First-principles data

1. Co<sub>3</sub>CuSe<sub>4</sub>S<sub>4</sub> [C2/m], +4.5% shear strain between [010] and [100]: EV93 N(E) within ~0.4 eV of E<sub>F</sub> 0.593 states/eV per atom
2. Fe<sub>2</sub>NiAlC [P4/mmm]: DFT (r2SCAN) magnetic moment per atom 0.80 μB per atom
3. WMn2Al [P4/mmm], on the lattice of WMn2In: PBEsol+DMFT highest long-lived on-site d-electron moment in the paramagnetic (PM) phase 0.710 μ_B, maximum equal-time d-shell moment 2.065 μ_B, quasiparticle mass enhancement 1.742
4. ordered Mg<sub>0.5</sub>Hg<sub>0.5</sub>S<sub>0.75</sub>Te<sub>0.25</sub> [Pmmm]: WC N(E) within ~0.2 eV of E<sub>F</sub> 0.186 states/eV per atom
5. Rb<sub>2</sub>PbS<sub>2</sub> [Ibam]: DFT-PBEsol formation energy -0.83 eV per atom
6. NbV<sub>3</sub> [P4/nmm]: hybrid DFT (HSE06) lowest zone-centre optic mode frequency (negative when imaginary) -57.51 cm⁻¹
7. Sc<sub>4</sub>Ru<sub>3</sub>Pd [Cmmm]: PET-OMat-S (machine-learned potential) cell volume per atom 16.9 Å³ per atom
8. ordered Cd<sub>0.25</sub>Zn<sub>0.75</sub>S<sub>0.5</sub>Te<sub>0.5</sub> [R3m]: SevenNet-0 (machine-learned potential) elastic stiffness constant C<sub>44</sub> 6.02 GPa, ν<sub>H</sub> 0.406, polycrystalline longitudinal elastic wave velocity v<sub>l</sub> 3.369 km/s, v<sub>t</sub> (polycrystal) 1.343 km/s, Debye characteristic temperature from elastic data 152.8 K